Simulation summary

Sr2NiPdAl4 in Amm2; r²SCAN; bare intraband plasma frequency ħω_p 3.96 eV; minimum Drude plasma frequency over polarization directions 3.31 eV; lowest plasmon energy 12.56 eV; plasmonic FOM (−Re ε/Im ε) at 633 nm 0.38; absorptance averaged over the solar spectrum in the opaque limit 42 %; luminous transmittance T_lum for a 10 nm thin film 43 %
NaPd3Sn2 in P6mm; r²SCAN; plasma energy ħω_p 4.29 eV; root-mean-square Fermi velocity 5.00 ×10⁵ m/s; ρ0 × λ 17.3 ×10⁻¹⁶ Ω m²; minimum plasma energy ħω_p 3.07 eV; maximum Drude plasma frequency 6.03 eV; ρλ product along the best axis 11.1 ×10⁻¹⁶ Ω m²
YbGa4 in I4/mmm, No. 139; r²SCAN; Ga–Ga nearest-neighbor distance 2.42 Å; first-neighbor distance r(Yb–Ga) 3.26 Å
WPt2Cu in P4/mmm, No. 123; r²SCAN; bare intraband plasma frequency ħω_p 5.96 eV; minimum Drude plasma frequency over polarization directions 5.57 eV; plasmonic FOM (−Re ε/Im ε) at 633 nm 0.12; absorptance averaged over the solar spectrum in the opaque limit 35 %; luminous transmittance T_lum for a 10 nm thin film 17 %; energy width ΔE of the hyperbolic window 0.00 eV
Sr2TiPd4Sb3 in P-4m2, No. 115; r²SCAN; absolute value of the spin moment μS at the Ti site (SOC included) 0.95 Bohr magnetons; total spin magnetic moment with spin-orbit coupling 1.25 μB per formula unit
C10H6Cd2O10 in C2/c, No. 15; r2SCAN + spin-orbit coupling; valence-band spin splitting Δv 0.00 meV; valence-band linear Rashba/Dresselhaus spin-splitting coefficient 0.00 eV Å; conduction-band spin splitting Δc 0.00 meV; linear spin-splitting coefficient of the conduction band 0.00 eV Å
Cs3TlW2S8 in P-3m1, No. 164; r2SCAN+rVV10 shifted to the HSE06 gap; calculated onset energy in excess of the band gap Eg 0.13 eV; photon energy hν at the 10 per micron onset of direct absorption 2.73 eV; direct absorption coefficient at 589 nm 0.00 per μm; ideal solar cell efficiency η (thickness L = 0.5 μm, direct absorption) 7.9 %
LaInAl in Immm, No. 71; r²SCAN; volume-specific absorption cross-section σ_abs/V of a small sphere in H₂O (400–700 nm) 15 μm²/μm³; volume-specific absorption cross-section σ_abs/V of a small sphere in H₂O (700–1350 nm) 5.2 μm²/μm³
K2TlUSe4 in P2/m, No. 10; r2SCAN+rVV10; magnetic moment per atom 0.00 μB per atom
MgPd4Ga3 in R3; r²SCAN; elastic stiffness constant C11 194 GPa; elastic stiffness constant C12 114 GPa; elastic stiffness constant C13 115 GPa; elastic stiffness constant C33 167 GPa; elastic stiffness constant C44 45.7 GPa; elastic stiffness constant C14 -4.3 GPa
V3Zn2N in P4132, No. 213; r²SCAN; V-site Vzz 6.50 ×10²¹ V/m²; electric field gradient asymmetry η at the vanadium nucleus 0.27; size of the V NMR quadrupolar coupling CQ 8.18 MHz; V NQR frequency ν_NQR (highest line) 1.74 MHz; Zn-site Vzz -1.87 ×10²¹ V/m²; electric field gradient asymmetry η at the zinc nucleus 0.00
RbK2Mg2F7 in I4/mmm; r²SCAN; distance to the convex hull 8 meV per atom; atomization energy per atom 4.46 eV atom⁻¹; D_calc 3.36 g/cm3